Calculated properties

We ran DFT (PBEsol) on wz-AlN with a cation-site Sb concentration of 25% (stress-free, Al36Sb12N48 SQS supercell, one configuration) (remark: the same calculation in HSE06 missed its lab check) and found that its theoretical band gap (counting any defect levels) is 0.79 eV.

When an O atom (bonded to 4 In; 2.97 Å from the defect) at interstitial H (charge -1; as H on metal; nearest metals In at 1.8 Å, In at 2.1 Å, In at 2.7 Å, Zn at 3.1 Å and Zn at 3.4 Å) in amorphous InZnO_x (In/Zn = 2/1) is calculated with LAK on r2SCAN geometries (remark: such values missed their lab check; a learned potential made the glass; usually not the lowest form at this charge), the quadrupole coupling C_Q of ¹⁷O is -1.76 MHz.

We ran transition-state theory on optB88-vdW//r2SCAN+rVV10 on the reaction Hf(NMe2)4 → HfC8H24N4(H)* (in which the surface's O-H bond parts, with what it took from the surface in brackets; Hf(NMe2)4 = tetrakis(dimethylamido)hafnium) at a full inhibitor layer of 1,2,4-triazole (bound by triazole + OH* → C2H2N3* + H2O; 4.2 per nm²), less one molecule per cell, on amorphous HfO2 with 6.7 OH/nm² (1.19 nm² periodic slab, gas held at 10 Pa) (remark: not checked against measurements; one patch of a glass that a learned potential made; other bonds change too; the product can fall back, so it assumes a further step that takes 1 s; with estimated vibrations) and found that its log10 of the net rate per site in s⁻¹, ignoring competing reactions (150 °C) is 3.7, its log10 of the net rate per site in s⁻¹, ignoring competing reactions (250 °C) is -0.9 and its log10 of the net rate per site in s⁻¹, ignoring competing reactions (350 °C) is -4.1.

We ran rev-vdW-DF2//r2SCAN+rVV10 on the reaction O-H* + Mo(NtBu)2(NMe2)2 → O-Mo(NtBu)2(NMe2)* + HNMe2 (first ligand exchange) on hydroxylated α-Al2O3(0001), with 15.3 bridging OH per nm² (1.37 nm² cell) (remark: r2SCAN+rVV10 missed its lab check on barriers) and found that its activation barrier (from the adsorbed state) is 0.77 eV and its transition-state energy (relative to the separated reactants) is -0.09 eV.

When ZrCp(NMe2)3 adsorbed on bare α-quartz SiO2(0001), closed by siloxane bridges (associative (non-dissociative) adsorption at 0.70 nm⁻²) is calculated with r2SCAN+rVV10, the shortest nonbonded distance from adsorbate H to surface O is 2.45 Å, the largest change in Zr-C bond length on adsorption is -0.039 Å and the largest change in Zr-N bond length on adsorption is 0.026 Å.

We ran HSE06 hybrid DFT on wz-Al0.83Sc0.17N with a cation-site In concentration of 4.17% (stress-free, Al38Sc8In2N48 SQS supercell, one configuration) and found that its static permittivity perpendicular to c (at fixed strain) is 8.66 and its static permittivity along c (at fixed strain) is 10.81.

When diffusion of the interstitial O along the Σ5 (310)[001] symmetric tilt grain boundary in CsCl-type IrAl is calculated with DFT (PBEsol) (remark: not checked against measurements), the segregation energy from the same defect in bulk IrAl (negative if bound) is -2.92 eV.

When gaseous WOF4(OMe2) (name: (dimethyl ether)tetrafluorooxotungsten) is calculated with ωB97M-V//ωB97X-D3(BJ), the W 5d share of the extra electron's orbital in the relaxed anion is 71 %, the F 2p share of the extra electron's orbital in the relaxed anion is 23 %, the share of the extra electron's orbital in the relaxed anion that lies outside the free atoms' occupied shells is 6 % and the root-mean-square radius of the extra electron's orbital in the relaxed anion is 1.3 Å.

We ran PBEsol on r2SCAN geometries on 1/2[1-10](110) slip in cubic beryllium telluride [F-43m, no. 216] (remark: not checked against measurements; the true top may lie between two points) and found that its unstable stacking fault energy (also relaxed sideways) is 1017 mJ/m².

We ran r2SCAN + T-matrix and Boltzmann transport on the point defect As_Ga in alpha-gallium oxide (1×10²⁰ cm⁻³ of defects in the +2 charge state, neglecting phonon-carrier scattering) (remark: this method missed its lab check on dopants that give free carriers; the defect's scattering is probably a little low) and found that its mean phonon-defect scattering rate from the force-constant change alone (1.5 THz) is 0.53 ns⁻¹, its mean phonon-defect scattering rate from the force-constant change alone (2 THz) is 2.2 ns⁻¹, its mean phonon-defect scattering rate from the force-constant change alone (3 THz) is 22 ns⁻¹, its mean phonon-defect scattering rate from the force-constant change alone (4 THz) is 61 ns⁻¹, its mean phonon-defect scattering rate from the force-constant change alone (6 THz) is 48 ns⁻¹ and its mean phonon-defect scattering rate from the force-constant change alone (8 THz) is 84 ns⁻¹.

When a surface Ru atom (bonded to 9 Ru, and to B and Cl of the adsorbate; 0.1 Å above the adsorbate-free surface's top heavy atom; one of 2 alike) beside reacted BCl3 (split into BCl2 (on Ru) and Cl (on Ru)) on bare Ru(0001) (coverage 0.99 per nm²) is calculated with RPBE ΔSCF on r2SCAN+rVV10 geometries (remark: its lab check passed, but had no case like this; other products may be lower), the core-level Ru 3d5/2 binding energy (from the Fermi level, calibrated to one measured line) is 279.79 eV and the core-level Ru 3d5/2 binding-energy shift (relative to the substrate's own line) is -0.21 eV.

We ran r2SCAN meta-GGA on interstitial H in loosely packed, low-density amorphous InGaZnO4 (5.24 g/cm³) (168-atom cell, configuration 5) (remark: a learned potential made the glass; not checked against measurements) and found that its mean energy over all O sites, relative to the most stable form found (charge +1) is 0.71 eV and its standard deviation of the energy over all O sites (charge +1) is 0.40 eV.

We ran CCSD(T)//ωB97X-D3(BJ) on the gas-phase ion-pair formation e⁻ + pyrazole → C3H3N2⁺ (SMILES C1=C[N]N=C1) + H⁻ + e⁻ (remark: not checked against measurements) and found that its thermochemical threshold energy at 0 K is 13.47 eV.

We ran rev-vdW-DF2 on interstitial O in the subsurface of Si-terminated NbSi2(10-12) (5 O* per cell, areal density 4.9 nm⁻², weakest-binding one moved to its minimum-energy site in the first 2.15 Å under the surface, other O* staying adsorbed) and found that its vibrational frequency of O in the fixed host (lowest of three modes) is 355 cm⁻¹, its vibrational frequency of O in the fixed host (middle of three modes) is 402 cm⁻¹ and its vibrational frequency of O in the fixed host (highest of three modes) is 680 cm⁻¹.

When the gas-phase dissociation Co(NH2)(chd)⁻ → Co(chd)⁻ + NH2 (chd: 1,3-cyclohexadiene) is calculated with ωB97M-V//ωB97X-D3(BJ) (remark: not checked against measurements; a ground state's spin is unsure), the dissociation energy at 0 K is 3.66 eV.

We ran HSE06 hybrid DFT on the C_Si–H_i center in silicon (M_tot = 0 μ_B at q = +1, M_tot = 1 μ_B at q = 0) (remark: such energies were too low in their lab check) and found that its vertical emission energy if radiative (electron capture at charge +1) is 0.83 eV, its vertical photoionization energy (electron release from charge 0) is 1.01 eV, its vertical emission energy if radiative (hole capture at charge 0) is 0.13 eV and its vertical photoionization energy (hole release from charge +1) is 0.31 eV.

We ran LDA on PBEsol geometries on randomly distributed Ni_Si substitutional defects in orthorhombic nickel monosilicide [Pnma, no. 62] (c = 3.1/100 per lattice site, or 6% relative to Si sites only) (remark: a cell changed shape, which a film might not allow) and found that its density of states at the Fermi level is 0.31 states/(eV atom).

When the gas-phase dissociative electron attachment e⁻ + BMe3(OH2) → BMe2(OH2)⁻ (as loosely held pieces) + CH3 is calculated with ωB97M-V//ωB97X-D3(BJ) (remark: not checked against measurements), the thermochemical threshold energy at 0 K is 3.82 eV.

We ran r2SCAN meta-GGA on interfacial Ru in the Cu(111)/Ti-TiN(111) coincidence interface (Ti-terminated TiN) (substituting on the most open Cu site, one solute atom per 0.66 nm², matched at 4:3 surface cells, rotated by 30°, TiN strained by -2.4% and -2.4%) (remark: not checked against measurements; an idealized interface, with no sites tried inside the TiN) and found that its segregation energy from a substitutional site in bulk Cu (negative if bound) is -1.01 eV.

We ran PBEsol ΔSCF on r2SCAN geometries on an O atom (bonded to 4 Hf at 2.09 to 2.58 Å; 2.4 Å from the defect's centre; 4.0 Å into the amorphous HfO2 from the electrode's outer plane) at an O vacancy (4.5 Å into the amorphous HfO2 from the electrode's outer plane) in a stack of amorphous HfO2 and amorphous SiO2 between TiN(001) electrodes with 1.7 more O per nm² (remark: atoms' shifts narrowly missed their lab check; one small model of the interface; a lower structure may be missing) and found that its core-level O 1s binding-energy shift (relative to the same atom without the defect) is -0.05 eV, its initial-state part of the O 1s shift (relative to the same atom without the defect) is 0.06 eV and its final-state (screening) part of the O 1s shift (relative to the same atom without the defect) is -0.11 eV.

We ran RPBE//rev-vdW-DF2 on the reaction of adsorbed Zn(C2H5)2 with adsorbed MoO2Br2 to form adsorbed Zn(C2H5)2Br and MoO2Br on Mo(110) (remark: no saddle, and the path may rise further; a reactant or product has no intact minimum) and found that its energy of the proposed path's top above the separately adsorbed reactants is 1.16 eV.

We ran DFT (PBEsol) on the fcc Cu(001)/Ir(001) bimetal junction with fcc Ir (stack given from the bottom upwards, 10:9 matched surface cells, coherency strain up to 1%, azimuthal misorientation 18° between successive crystals' close-packed rows) (remark: the same calculation in r2SCAN missed its lab check; an idealized interface) and found that its work of adhesion (between the lower Cu and the upper Ir) is 3.90 J/m².

We ran optB88-vdW//rev-vdW-DF2 on O(ads) on Al3Sc(111), Al/Sc-terminated (remark: the same calculation in rev-vdW-DF2 missed its lab check) and found that its formation energy (against H2O(g) and H2(g)) is -2.37 eV.

When SiHF3 adsorbate on Si-terminated RhSi(011) with the MnP structure (lattice axes b < a < c) is calculated with rev-vdW-DF2 (remark: this method missed its lab check), the adsorption energy (negative if bound) is -0.24 eV and the formation energy (against HF(g), SiH4(g) and H2(g)) is -4.15 eV.

We ran r2SCAN+rVV10 on one CO2 molecule in amorphous Si4O5N2 (at one cell's lowest site, centred 2.87 Å from the nearest atom of the undisturbed glass, closest contact C to O 2.86 Å, at rest) (remark: a learned potential made the glass; for the intact gas, which may also react with the glass) and found that its Bader charge of the molecule is -0.02 e, its longest bond length in the molecule is 1.170 Å, its largest displacement of an atom of the glass is 0.06 Å and its strain energy of the glass is 0.01 eV.

When the dissociation of adsorbed Ti(NH3)Cl2 into adsorbed Ti(NH3)Cl and Cl on the N/Ti-terminated TiN(100) surface is calculated with harmonic transition-state theory on optB88-vdW//rev-vdW-DF2 (remark: the same calculation in rev-vdW-DF2 missed its lab check on barriers), the log10 of the forward rate constant in s⁻¹ (200 °C) is 1.5, the log10 of the forward rate constant in s⁻¹ (300 °C) is 3.6 and the log10 of the forward rate constant in s⁻¹ (400 °C) is 5.0.

When the gas-phase dissociation POBr2 → PBr2 + O is calculated with ωB97M-V//ωB97X-D3(BJ) (remark: not checked against measurements), the bond dissociation energy at 0 K is 4.81 eV.

We ran TASK on r2SCAN geometries on H-doped SnO2 (P42/mnm, 1.56% of O sites substituted, 8.6×10²⁰ cm⁻³) (neutral dopants on a regular lattice, r2SCAN cell of the dopant-free crystal, SOC off) (remark: not checked against measurements) and found that its shift of the valence band edge on doping (aligned at the host's cores) is -0.034 eV, its spectral weight kept by the valence band edge is 96 %, its share of the valence band edge on H is 0.0 %, its shift of the conduction band edge on doping (aligned at the host's cores) is 0.124 eV, its spectral weight kept by the conduction band edge is 96 % and its share of the conduction band edge on H is 1.3 %.

We ran transition-state theory on optB88-vdW//r2SCAN+rVV10 (no better than guessing on published processes) on the initial uptake of bis(cyclopentadienyl)dihydridomolybdenum after the inhibitor (dimethylamino)trimethylsilane (100 Pa; a full layer wherever it stays) on pristine TiN(100) against an amorphous Al2O3 surface carrying 7.2 OH groups per nm² (precursor partial pressure 10 Pa) (remark: r2SCAN+rVV10 missed its lab check on sticking probabilities; first steps on ideal surfaces, not a film's selectivity; one patch of a glass that a learned potential made; the slab has a lower form; this approach missed its lab check on selectivity) and found that its log10 of the uptake rate on TiN(100) over that on Al2O3 (150 °C) is 36.1.

When the transition state of the gas-phase reaction HfCp2Cl2 + SiH(OSiH3)3 → Hf(Si(OSiH3)3)CpCl2 + CpH (singlet path; second reactant: a molecular model of a hydride; surface modeled: silica) is calculated with ωB97X-D3(BJ), the magnitude of the imaginary frequency is 211 cm-1, the Hf-H distance (additional bond between the two reactants) is 2.13 Å, the Hf-H Mayer bond order (additional bond between the two reactants) is 0.12, the Cl-Si distance (additional bond between the two reactants) is 2.84 Å, the Cl-Si Mayer bond order (additional bond between the two reactants) is 0.17 and the total Hirshfeld charge on the first reactant's atoms is 0.30 e.

When gaseous SiF3Cl is calculated with PBE0-D3(BJ), the dipole moment is 0.66 D, the HOMO energy is -10.47 eV, the theoretical HOMO-LUMO gap is 9.95 eV, the zero-point energy is 29.5 kJ/mol, the standard entropy at 298 K is 308 J/(mol K) and the harmonic wavenumber of the strongest infrared band is 1005 cm-1.

We ran optB88-vdW//rev-vdW-DF2 on CH3CH2CH2CH2* decomposition to CH3CH2CH2CH* + H* on the Si termination of C49-TiSi2(021) in the a < c < b cell setting (remark: the same calculation in rev-vdW-DF2 missed its lab check) and found that its activation barrier from the adsorbed reactant is 0.97 eV.